Relaxed structures from a DFT study of the etch step (*GeCl)(*Si)2SiCl + HCl(g) → (*GeCl)(*Si)SiCl2 + *SiH (HCl breaking the Si-Si back bond) on Si0.5Ge0.5(100)-(2×1), with one Cl on each dimer atom

They can include metastable forms, forms that only their symmetry keeps from distorting, and reference structures, such as a clean host or a free molecule. Many lattices were held, and may come from another functional. Learned potentials proposed many of the starting structures, and made any amorphous part.

A slab (9 Cl, 28 Ge, 17 H and 28 Si atoms), relaxed in r2SCAN+rVV10 with the first 32 atoms held:
82
Lattice="11.0667 0 0 0 11.0667 0 0 0 27.5" pbc="T T F"
H 3.596 0.844 6.008
H 9.13 0.837 6.005
H 4.705 1.918 6.013
H 10.255 1.961 6.027
H 0.814 3.578 6.035
H 6.37 3.603 6.013
H 1.926 4.693 6.019
H 7.489 4.716 6.039
H 9.122 6.337 6.039
H 3.593 6.367 6
H 4.722 7.495 6.027
H 10.248 7.492 6.04
H 0.82 9.111 6.042
H 6.348 9.117 6.04
H 1.931 10.231 6.012
H 7.464 10.232 6.009
Ge 2.767 0 6.954
Ge 8.3 0 6.954
Si 0 2.767 6.954
Ge 5.533 2.767 6.954
Ge 2.767 5.533 6.954
Si 8.3 5.533 6.954
Si 0 8.3 6.954
Si 5.533 8.3 6.954
Si 1.383 1.383 8.337
Ge 6.917 1.383 8.337
Si 4.15 4.15 8.337
Ge 9.683 4.15 8.337
Si 1.383 6.917 8.337
Si 6.917 6.917 8.337
Ge 4.15 9.683 8.337
Ge 9.683 9.683 8.337
Si 2.724 2.812 9.655
Si 0.035 5.546 9.694
Ge 5.527 5.536 9.721
Ge 2.738 8.285 9.746
Si 8.262 8.299 9.694
Si 5.574 11.033 9.714
Ge 0.002 0.036 9.765
Ge 8.334 2.724 9.781
Ge 4.134 1.383 10.947
Si 6.934 4.149 11.04
Ge 9.665 6.924 11.033
Si 1.37 4.17 11.076
Si 1.382 9.696 11.095
Si 9.717 1.383 11.234
Ge 4.145 6.928 11.217
Ge 6.935 9.657 11.203
Si 2.796 0.003 12.331
Ge 5.541 2.757 12.352
Si 8.25 5.523 12.354
Si 0.031 2.833 12.48
Ge 11.051 8.337 12.475
Ge 2.709 5.494 12.607
Si 5.512 8.304 12.645
Ge 8.388 11.036 12.713
Si 1.461 1.39 13.662
Ge 9.633 4.217 13.833
Si 6.884 6.764 13.816
Si 4.078 9.791 13.845
Ge 6.813 1.392 13.932
Ge 4.188 4.055 13.913
Ge 1.278 6.932 14.003
Si 9.753 9.546 14.096
H 0.496 0.396 14.21
Si 4.982 0.453 15.145
Ge 3.224 2.165 15.113
Ge 7.755 3.291 15.113
Si 6.003 5.017 15.126
Ge 8.664 7.664 15.106
Si 10.49 5.973 15.201
Ge 2.337 8.81 15.185
Si 0.245 9.923 15.897
Cl 0.122 0.684 16.813
Cl 10.958 5.236 17.049
Cl 3.332 8.104 16.984
Cl 7.705 8.263 16.969
Cl 5.427 0.031 17.092
Cl 2.779 2.767 17.145
Cl 5.58 5.415 17.081
Cl 8.228 2.8 17.17
Cl 10.95 8.632 17.458

A slab (9 Cl, 28 Ge, 17 H and 28 Si atoms), relaxed in r2SCAN+rVV10 with the first 32 atoms held:
82
Lattice="11.0667 0 0 0 11.0667 0 0 0 27.5" pbc="T T F"
H 3.596 0.844 6.008
H 9.13 0.837 6.005
H 4.705 1.918 6.013
H 10.255 1.961 6.027
H 0.814 3.578 6.035
H 6.37 3.603 6.013
H 1.926 4.693 6.019
H 7.489 4.716 6.039
H 9.122 6.337 6.039
H 3.593 6.367 6
H 4.722 7.495 6.027
H 10.248 7.492 6.04
H 0.82 9.111 6.042
H 6.348 9.117 6.04
H 1.931 10.231 6.012
H 7.464 10.232 6.009
Ge 2.767 0 6.954
Ge 8.3 0 6.954
Si 0 2.767 6.954
Ge 5.533 2.767 6.954
Ge 2.767 5.533 6.954
Si 8.3 5.533 6.954
Si 0 8.3 6.954
Si 5.533 8.3 6.954
Si 1.383 1.383 8.337
Ge 6.917 1.383 8.337
Si 4.15 4.15 8.337
Ge 9.683 4.15 8.337
Si 1.383 6.917 8.337
Si 6.917 6.917 8.337
Ge 4.15 9.683 8.337
Ge 9.683 9.683 8.337
Si 2.729 2.8 9.663
Si 0.046 5.518 9.699
Ge 5.542 5.526 9.721
Ge 2.747 8.287 9.741
Si 8.256 8.307 9.681
Si 5.554 11.047 9.715
Ge 11.061 0.044 9.762
Ge 8.333 2.735 9.785
Ge 4.123 1.382 10.993
Ge 9.659 6.912 10.993
Si 1.356 4.109 11.103
Si 6.939 4.149 11.072
Si 1.386 9.704 11.073
Si 9.698 1.382 11.236
Ge 4.175 6.933 11.198
Ge 6.931 9.685 11.172
Ge 5.564 2.742 12.398
Si 8.28 5.539 12.365
Ge 11.021 8.352 12.403
Si 2.767 11.057 12.371
Ge 2.729 5.484 12.539
Si 0.025 2.746 12.555
Si 5.556 8.326 12.618
Ge 8.342 11.063 12.703
Si 1.423 1.284 13.818
Ge 9.645 4.21 13.848
Si 6.97 6.853 13.829
Si 4.12 9.777 13.826
Ge 4.21 4.11 13.887
Ge 1.306 6.941 13.863
Ge 6.825 1.408 14.049
Si 9.787 9.647 14.03
Ge 2.303 8.809 15.044
Ge 3.229 2.235 15.085
Si 5.99 5.134 15.095
Si 10.605 5.984 15.122
Ge 8.85 7.692 15.086
Si 0.592 10.572 15.133
Si 4.921 0.462 15.171
Ge 7.732 3.404 15.16
Cl 8.342 0.129 16.707
Cl 0.052 5.52 17.04
Cl 5.45 5.653 16.996
H 8.227 9.921 16.992
Cl 2.695 2.842 17.096
Cl 2.798 8.21 17.069
Cl 5.057 10.992 17.139
Cl 0.521 11.056 17.118
Cl 8.275 7.901 17.212
Cl 8.267 3.287 17.26

A slab (9 Cl, 28 Ge, 17 H and 28 Si atoms), relaxed in r2SCAN+rVV10 with the first 32 atoms held:
82
Lattice="11.0667 0 0 0 11.0667 0 0 0 27.5" pbc="T T F"
H 3.596 0.844 6.008
H 9.13 0.837 6.005
H 4.705 1.918 6.013
H 10.255 1.961 6.027
H 0.814 3.578 6.035
H 6.37 3.603 6.013
H 1.926 4.693 6.019
H 7.489 4.716 6.039
H 9.122 6.337 6.039
H 3.593 6.367 6
H 4.722 7.495 6.027
H 10.248 7.492 6.04
H 0.82 9.111 6.042
H 6.348 9.117 6.04
H 1.931 10.231 6.012
H 7.464 10.232 6.009
Ge 2.767 0 6.954
Ge 8.3 0 6.954
Si 0 2.767 6.954
Ge 5.533 2.767 6.954
Ge 2.767 5.533 6.954
Si 8.3 5.533 6.954
Si 0 8.3 6.954
Si 5.533 8.3 6.954
Si 1.383 1.383 8.337
Ge 6.917 1.383 8.337
Si 4.15 4.15 8.337
Ge 9.683 4.15 8.337
Si 1.383 6.917 8.337
Si 6.917 6.917 8.337
Ge 4.15 9.683 8.337
Ge 9.683 9.683 8.337
Si 2.715 2.805 9.667
Si 0.051 5.504 9.702
Ge 5.541 5.53 9.72
Ge 2.749 8.289 9.74
Si 8.263 8.293 9.679
Si 5.541 11.051 9.714
Ge 0.003 0.052 9.763
Ge 8.339 2.744 9.787
Ge 4.093 1.379 10.994
Ge 9.66 6.884 10.993
Si 1.345 4.098 11.134
Si 6.951 4.168 11.071
Si 1.401 9.717 11.072
Ge 6.917 9.67 11.145
Si 9.736 1.422 11.235
Ge 4.154 6.917 11.201
Si 2.743 0.009 12.416
Ge 5.536 2.77 12.352
Si 8.293 5.528 12.407
Ge 11.053 8.321 12.358
Ge 8.36 0.005 12.602
Si 0.033 2.765 12.649
Ge 2.709 5.474 12.571
Si 5.542 8.307 12.594
Si 6.952 6.86 13.817
Si 4.125 9.757 13.806
Si 1.418 1.28 13.949
Ge 6.852 1.424 13.907
Ge 4.21 4.099 13.911
Ge 1.287 6.945 13.9
Si 9.785 9.639 13.891
Ge 9.651 4.244 13.976
Si 5.072 0.393 15.098
Ge 3.362 2.143 15.102
Si 5.996 5.139 15.099
Ge 8.765 7.823 15.066
Ge 2.312 8.822 15.054
Si 0.516 10.498 15.135
Ge 7.679 3.352 15.16
Si 10.528 6.129 15.195
Cl 10.969 2.755 16.598
H 1.161 2.785 16.971
Cl 5.503 5.693 17.002
Cl 5.532 10.92 17.011
Cl 2.897 8.322 17.081
Cl 8.147 8.358 17.074
Cl 0.063 10.606 17.128
Cl 3.149 2.641 17.249
Cl 11.003 6.005 17.179
Cl 7.82 2.854 17.267

A slab (9 Cl, 28 Ge, 17 H and 28 Si atoms), relaxed in r2SCAN+rVV10 with the first 32 atoms held:
82
Lattice="11.0667 0 0 0 11.0667 0 0 0 27.5" pbc="T T F"
H 3.596 0.844 6.008
H 9.13 0.837 6.005
H 4.705 1.918 6.013
H 10.255 1.961 6.027
H 0.814 3.578 6.035
H 6.37 3.603 6.013
H 1.926 4.693 6.019
H 7.489 4.716 6.039
H 9.122 6.337 6.039
H 3.593 6.367 6
H 4.722 7.495 6.027
H 10.248 7.492 6.04
H 0.82 9.111 6.042
H 6.348 9.117 6.04
H 1.931 10.231 6.012
H 7.464 10.232 6.009
Ge 2.767 0 6.954
Ge 8.3 0 6.954
Si 0 2.767 6.954
Ge 5.533 2.767 6.954
Ge 2.767 5.533 6.954
Si 8.3 5.533 6.954
Si 0 8.3 6.954
Si 5.533 8.3 6.954
Si 1.383 1.383 8.337
Ge 6.917 1.383 8.337
Si 4.15 4.15 8.337
Ge 9.683 4.15 8.337
Si 1.383 6.917 8.337
Si 6.917 6.917 8.337
Ge 4.15 9.683 8.337
Ge 9.683 9.683 8.337
Si 2.715 2.806 9.668
Si 0.052 5.503 9.702
Ge 5.542 5.529 9.719
Ge 2.75 8.287 9.74
Si 8.262 8.293 9.68
Si 5.539 11.051 9.713
Ge 0.003 0.052 9.761
Ge 8.339 2.745 9.787
Ge 4.096 1.383 10.995
Ge 9.659 6.881 10.991
Si 1.347 4.101 11.136
Si 6.948 4.167 11.072
Si 1.403 9.72 11.069
Ge 6.914 9.669 11.144
Si 9.74 1.424 11.233
Ge 4.154 6.911 11.2
Ge 11.058 8.319 12.349
Si 2.744 0.011 12.415
Ge 5.534 2.774 12.359
Si 8.291 5.526 12.406
Ge 8.356 0.011 12.594
Si 0.037 2.766 12.65
Ge 2.72 5.464 12.579
Si 5.537 8.302 12.592
Si 6.944 6.852 13.817
Si 4.126 9.758 13.801
Ge 6.852 1.424 13.905
Ge 4.205 4.081 13.935
Ge 1.29 6.943 13.894
Si 9.774 9.635 13.871
Si 1.442 1.301 13.952
Ge 9.644 4.236 13.974
Si 5.078 0.386 15.092
Si 5.995 5.13 15.108
Ge 8.758 7.823 15.052
Ge 2.312 8.821 15.051
Si 0.519 10.5 15.078
Ge 3.371 2.137 15.171
Ge 7.683 3.343 15.173
Si 10.521 6.135 15.173
Cl 0.049 2.917 16.616
H 10.994 1.666 16.951
Cl 5.508 5.715 17.003
Cl 5.584 10.859 16.977
Cl 2.854 8.367 17.1
Cl 8.185 8.353 17.075
Cl 0.032 10.669 17.097
Cl 10.992 6.012 17.161
Cl 3.26 2.579 17.291
Cl 7.835 2.822 17.272

A slab (9 Cl, 28 Ge, 17 H and 28 Si atoms), relaxed in r2SCAN+rVV10 with the first 32 atoms held:
82
Lattice="11.0667 0 0 0 11.0667 0 0 0 27.5" pbc="T T F"
H 3.596 0.844 6.008
H 9.13 0.837 6.005
H 4.705 1.918 6.013
H 10.255 1.961 6.027
H 0.814 3.578 6.035
H 6.37 3.603 6.013
H 1.926 4.693 6.019
H 7.489 4.716 6.039
H 9.122 6.337 6.039
H 3.593 6.367 6
H 4.722 7.495 6.027
H 10.248 7.492 6.04
H 0.82 9.111 6.042
H 6.348 9.117 6.04
H 1.931 10.231 6.012
H 7.464 10.232 6.009
Ge 2.767 0 6.954
Ge 8.3 0 6.954
Si 0 2.767 6.954
Ge 5.533 2.767 6.954
Ge 2.767 5.533 6.954
Si 8.3 5.533 6.954
Si 0 8.3 6.954
Si 5.533 8.3 6.954
Si 1.383 1.383 8.337
Ge 6.917 1.383 8.337
Si 4.15 4.15 8.337
Ge 9.683 4.15 8.337
Si 1.383 6.917 8.337
Si 6.917 6.917 8.337
Ge 4.15 9.683 8.337
Ge 9.683 9.683 8.337
Si 2.722 2.806 9.666
Si 0.05 5.513 9.699
Ge 5.536 5.534 9.721
Ge 2.753 8.282 9.741
Si 8.256 8.299 9.682
Si 5.546 11.047 9.713
Ge 0.002 0.044 9.761
Ge 8.331 2.744 9.785
Ge 4.109 1.383 10.99
Ge 9.66 6.897 10.991
Si 1.364 4.122 11.121
Si 6.938 4.166 11.069
Si 1.4 9.703 11.069
Si 9.714 1.4 11.223
Ge 4.16 6.921 11.217
Ge 6.903 9.662 11.162
Ge 5.535 2.774 12.373
Si 8.277 5.542 12.383
Ge 11.051 8.322 12.375
Si 2.767 11.054 12.386
Si 0.033 2.765 12.568
Ge 2.723 5.488 12.597
Si 5.536 8.305 12.642
Ge 8.336 11.059 12.622
Si 1.425 1.292 13.83
Ge 6.829 1.414 13.937
Ge 4.218 4.1 13.942
Ge 9.65 4.224 13.871
Si 6.967 6.845 13.857
Ge 1.291 6.959 13.93
Si 9.769 9.627 13.909
Si 4.101 9.765 13.857
Si 5.011 0.439 15.14
Ge 3.266 2.178 15.111
Ge 7.756 3.323 15.146
Si 6.037 5.097 15.137
Ge 8.811 7.776 15.106
Ge 2.245 8.876 15.106
Si 0.475 10.606 15.089
Si 10.548 6.027 15.165
Cl 11.041 0.075 17.001
Cl 5.552 5.635 17.048
Cl 11.014 5.517 17.087
Cl 8.252 8.321 17.128
Cl 5.488 10.999 17.06
Cl 2.74 2.701 17.161
Cl 8.279 2.844 17.189
Cl 2.751 8.392 17.157
H 0.579 2.617 18.525
Cl 11.023 2.698 19.643

A slab (9 Cl, 28 Ge, 17 H and 28 Si atoms), relaxed in r2SCAN+rVV10 with the first 32 atoms held:
82
Lattice="11.0667 0 0 0 11.0667 0 0 0 27.5" pbc="T T F"
H 3.596 0.844 6.008
H 9.13 0.837 6.005
H 4.705 1.918 6.013
H 10.255 1.961 6.027
H 0.814 3.578 6.035
H 6.37 3.603 6.013
H 1.926 4.693 6.019
H 7.489 4.716 6.039
H 9.122 6.337 6.039
H 3.593 6.367 6
H 4.722 7.495 6.027
H 10.248 7.492 6.04
H 0.82 9.111 6.042
H 6.348 9.117 6.04
H 1.931 10.231 6.012
H 7.464 10.232 6.009
Ge 2.767 0 6.954
Ge 8.3 0 6.954
Si 0 2.767 6.954
Ge 5.533 2.767 6.954
Ge 2.767 5.533 6.954
Si 8.3 5.533 6.954
Si 0 8.3 6.954
Si 5.533 8.3 6.954
Si 1.383 1.383 8.337
Ge 6.917 1.383 8.337
Si 4.15 4.15 8.337
Ge 9.683 4.15 8.337
Si 1.383 6.917 8.337
Si 6.917 6.917 8.337
Ge 4.15 9.683 8.337
Ge 9.683 9.683 8.337
Si 2.722 2.8 9.677
Si 0.064 5.481 9.698
Ge 5.534 5.542 9.721
Ge 2.75 8.299 9.745
Si 8.252 8.296 9.673
Si 5.516 11.059 9.71
Ge 0.009 0.046 9.766
Ge 8.352 2.742 9.78
Ge 9.653 6.858 10.946
Ge 4.08 1.374 11.028
Si 6.956 4.169 11.041
Si 1.404 9.72 11.095
Ge 6.862 9.656 11.123
Si 9.735 1.404 11.237
Si 1.371 4.091 11.16
Ge 4.157 6.944 11.216
Ge 5.557 2.791 12.333
Ge 11.033 8.281 12.305
Si 8.288 5.534 12.371
Ge 8.273 0.003 12.538
Si 2.745 11.06 12.483
Ge 2.726 5.514 12.593
Si 0.063 2.718 12.66
Si 5.532 8.325 12.655
Si 9.678 9.585 13.728
Si 7.001 6.872 13.836
Ge 6.835 1.43 13.901
Ge 4.31 4.185 13.877
Ge 9.673 4.237 13.872
Ge 1.263 6.984 13.906
Si 4.122 9.79 13.923
Si 1.515 1.318 14.032
H 10.736 10.475 14.278
Ge 3.39 2.354 15.13
Ge 7.789 3.321 15.115
Si 6.113 5.121 15.124
Ge 8.821 7.81 15.091
Si 5.06 0.5 15.184
Si 10.538 6.059 15.166
Ge 2.311 8.784 15.171
Si 1.123 10.838 15.865
Cl 10.37 10.895 16.815
Cl 2.775 3.351 16.97
Cl 3.076 7.832 16.97
Cl 5.777 11.036 17.025
Cl 5.72 5.554 17.077
Cl 10.948 5.62 17.114
Cl 8.17 8.268 17.104
Cl 8.302 2.855 17.169
Cl 2.391 0.159 17.445

A slab (9 Cl, 28 Ge, 17 H and 28 Si atoms), relaxed in r2SCAN+rVV10 with the first 32 atoms held:
82
Lattice="11.0667 0 0 0 11.0667 0 0 0 27.5" pbc="T T F"
H 3.596 0.844 6.008
H 9.13 0.837 6.006
H 4.704 1.918 6.013
H 10.255 1.961 6.027
H 0.814 3.578 6.035
H 6.37 3.603 6.013
H 1.926 4.693 6.019
H 7.489 4.716 6.039
H 9.122 6.337 6.039
H 3.593 6.368 6
H 4.722 7.494 6.027
H 10.248 7.492 6.04
H 0.82 9.111 6.042
H 6.348 9.117 6.04
H 1.931 10.231 6.012
H 7.464 10.232 6.009
Ge 2.767 0 6.954
Ge 8.3 0 6.954
Si 0 2.767 6.954
Ge 5.533 2.767 6.954
Ge 2.767 5.533 6.954
Si 8.3 5.533 6.954
Si 0 8.3 6.954
Si 5.533 8.3 6.954
Si 1.383 1.383 8.337
Ge 6.917 1.383 8.337
Si 4.15 4.15 8.337
Ge 9.683 4.15 8.337
Si 1.383 6.917 8.337
Si 6.917 6.917 8.337
Ge 4.15 9.683 8.337
Ge 9.683 9.683 8.337
Si 2.726 2.809 9.655
Si 0.035 5.546 9.693
Ge 5.526 5.536 9.721
Ge 2.737 8.286 9.746
Si 8.263 8.298 9.695
Si 5.575 11.032 9.716
Ge 0 0.036 9.766
Ge 8.334 2.723 9.782
Ge 4.132 1.379 10.952
Si 6.934 4.149 11.04
Ge 9.667 6.925 11.035
Si 1.371 4.168 11.071
Si 1.381 9.696 11.095
Si 9.717 1.385 11.237
Ge 4.146 6.931 11.217
Ge 6.939 9.657 11.205
Si 2.788 0.002 12.339
Ge 5.543 2.754 12.351
Si 8.249 5.524 12.353
Si 0.033 2.835 12.479
Ge 11.057 8.334 12.478
Ge 2.711 5.49 12.6
Si 5.512 8.307 12.647
Ge 8.393 11.033 12.719
Si 1.455 1.394 13.67
Ge 9.631 4.215 13.828
Si 6.886 6.765 13.816
Si 4.073 9.79 13.849
Ge 6.81 1.385 13.932
Ge 4.192 4.057 13.908
Ge 1.282 6.921 14.001
Si 9.761 9.54 14.103
H 0.485 0.413 14.235
Si 4.972 0.455 15.148
Ge 3.22 2.178 15.113
Ge 7.755 3.285 15.109
Si 6.007 5.016 15.124
Ge 8.668 7.658 15.108
Si 10.492 5.965 15.198
Ge 2.341 8.793 15.187
Si 0.256 9.904 15.908
Cl 0.174 0.654 16.847
Cl 10.954 5.217 17.044
Cl 3.33 8.063 16.981
Cl 7.701 8.257 16.967
Cl 5.407 0.02 17.094
Cl 2.78 2.812 17.136
Cl 5.587 5.404 17.081
Cl 8.231 2.781 17.165
Cl 10.95 8.599 17.455
